At the GGA-PBEsol level, a neutral Li interstitial in Co3O4 [Fd-3m] (28-atom cell) (remark: doubtful: the moment doesn't fit the electron count, so bands are partly filled on this k-mesh) shows a total magnetic moment per cell of 0.678 μB and a max. atomic spin moment m_s of 2.078 μB.
At the LAK level, P substituting for O (site 4 of 4) in BaH2O7Cl2 [C2/c] (1 in 14) shows a total magnetic moment per cell of 1 μB and a max. atomic spin moment m_s of 0.387 μB.
According to rev-vdW-DF2+U, a Co atom occupying a Cu lattice site (CoCu) in spinel GeCu2O4 (sublattice concentration 1/8) (remark: not the ground state) has a total magnetic moment per cell of 10 μB and a max. atomic spin moment m_s of 2.723 μB.
At the r2SCAN+rVV10 level, a Ni atom occupying a Bi lattice site (NiBi) (site 2 of 2) in trigonal GeBi4Te7 [P-3m1] (sublattice concentration 1/12) (remark: doubtful: the moment doesn't fit the electron count, so bands are partly filled on this k-mesh) shows a total magnetic moment per cell of 1.128 μB and a max. atomic spin moment m_s of 1.018 μB.
At the GGA-PBEsol level, a vanadium atom occupying a Ga lattice site in GaN (sublattice concentration 1/24) shows a total magnetic moment per cell of 1.926 μB.
According to r²SCAN, a Sb atom occupying a Te lattice site (SbTe) in monoclinic PtK2Te2 [C2/m] (sublattice concentration 1/14) has a total magnetic moment per cell of 1 μB and a max. atomic spin moment m_s of 0.241 μB.
At the LAK level, neutral antisite Hf on the Ru sublattice (HfRu) in cubic AlRuCrHf [F-43m] (calculated in a cell of 32 atoms) (remark: doubtful: the moment doesn't fit the electron count, so bands are partly filled on this k-mesh) shows a total magnetic moment per cell of 21.77 μB and a max. atomic spin moment m_s of 3.344 μB.
At the HSE level, W substituting for Re in K4Re2OCl10 [Fmmm] (1 in 4) (remark: not the ground state) shows a total magnetic moment per cell of 5 μB.